Task: estimate the LDA result for monoclinic (P21/c) HfO2 with Mn on 6.25% of the cation sites and compensating vacancies on 3.12% of the O sites (stress-free, one quasi-random Hf30Mn2O62 cell) (remark: not checked against measurements).
Answer: calculated bandgap energy (counting any defect levels) 0.77 eV

Q: What does scalar-relativistic r²SCAN give for an isolated neutral Li–V atom pair (μ < 0 if V is δ−, lowest-energy electronic solution found)?
A: The μ(R = 0.7 Å) is 2.87 D, the μ(R = 0.8 Å) is 2.78 D, the μ(R = 0.9 Å) is 2.45 D, the μ(R = 1 Å) is 2.00 D, the μ(R = 1.1 Å) is 1.78 D and the μ(R = 1.2 Å) is 1.39 D.

Q: What does GGA-PBEsol give for Hf0.5Zr0.5O2 in the tetragonal P42/nmc phase with 9.38% titanium substitution on the cation sublattice (zero pressure, one Zr15Hf14Ti3O64 SQS) (remark: not checked against measurements)?
A: The smallest of the three pseudocubic lattice parameters is 5.039 Å, the b_pc (a_pc ≤ b_pc ≤ c_pc) is 5.072 Å and the maximum pseudocubic lattice parameter is 5.206 Å.

Task: estimate the LDA result for polar orthorhombic Hf0.5Zr0.5O2 (space group 29) with a cation-site Ce fraction of 12.5% ((111) film, 0% biaxial strain, Hf14Zr14Ce4O64 SQS cell, single domain, axis 1 = long axis, axis 3 ∥ P (fluorite reference)) (remark: not checked against measurements).
Answer: elastic stiffness constant C11 384 GPa, elastic stiffness constant C22 395 GPa, elastic stiffness constant C33 386 GPa, elastic stiffness constant C23 145 GPa, elastic stiffness constant C13 138 GPa and elastic stiffness constant C12 163 GPa